Simulation summary

LuVO3 perovskite, double counting: following, kelvin: 600 by r²SCAN+DMFT at 600 K, paramagnetic → DMFT spectral gap in the paramagnetic state 1.3 eV, max. long-lived local moment mz (DMFT, PM phase) 1.92 μB, largest DMFT instantaneous on-site magnetic moment (z component) 2.12 μB
Na2CrF4 (space group #14), double counting: following, kelvin: 600 by r²SCAN+DMFT at 600 K, paramagnetic → DMFT spectral gap in the paramagnetic state 3.9 eV, max. long-lived local moment mz (DMFT, PM phase) 3.92 μB, largest DMFT instantaneous on-site magnetic moment (z component) 3.94 μB